First-principles data

* K2Po (space group Fm-3m, cubic), (111)-oriented surface, 9.6-Å-thick slab: DFT-HSE06 average distance from each atom to its closest neighbor 3.606 Å, slab thickness d between the centres of the outermost atoms 7.078 Å, separation of the closest pair of atoms 3.590 Å
* Fe4Pd2Pt3 (space group Fmm2, orthorhombic): DFT-r2SCAN (remark: doubtful: the cells may differ in a second way, such as a distortion that only some of them made, so their differences needn't come from the stated change) average distance from each atom to its closest neighbor 2.662 Å, unit-cell parameter a 3.870 Å, lattice parameter b 11.75 Å, lattice constant c 11.15 Å, average distance d_avg from Pd to the 12 nearest atoms 2.712 Å, average distance d_avg from Pt to the 12 nearest atoms 2.715 Å
* FeIr4Zn (space group P4/mmm, tetragonal), (101)-oriented surface, 10.5-Å-thick slab: DFT-PBEsol (remark: not the ground state) average distance from each atom to its closest neighbor 2.564 Å, slab thickness d between the centres of the outermost atoms 9.333 Å, separation of the closest pair of atoms 2.506 Å
* Hf3Zn2 (space group P4/mmm, tetragonal), (101)-oriented surface, 9.5-Å-thick slab: DFT-r2SCAN average distance from each atom to its closest neighbor 2.829 Å, slab thickness d between the centres of the outermost atoms 9.291 Å, separation of the closest pair of atoms 2.760 Å
* RhNi3 (space group P63/mmc, hexagonal), (0001)-oriented surface, 4.1-Å-thick slab: DFT-r2SCAN average distance from each atom to its closest neighbor 2.457 Å, slab thickness d between the centres of the outermost atoms 2.041 Å, separation of the closest pair of atoms 2.443 Å
* MoFeRhNi (space group I-4m2, tetragonal), (100)-oriented surface, 9.1-Å-thick slab: DFT-PBEsol average distance from each atom to its closest neighbor 2.503 Å, slab thickness d between the centres of the outermost atoms 7.253 Å, separation of the closest pair of atoms 2.415 Å
* Fe3Pt (space group R-3m), (0001) surface, 3.4 Å film: DFT-PBEsol average distance from each atom to its closest neighbor 2.327 Å, slab thickness d between the centres of the outermost atoms 2.610 Å, separation of the closest pair of atoms 2.177 Å
* EuHgPb (space group P63mc, hexagonal), (10-10)-oriented surface, 12.9-Å-thick slab: DFT-PBEsol average distance from each atom to its closest neighbor 3.074 Å, slab thickness d between the centres of the outermost atoms 11.83 Å, separation of the closest pair of atoms 2.943 Å